Simulation summary

According to r2SCAN+rVV10, Sc2NiS in Cmcm has a volume of 17.0 Å³ per atom.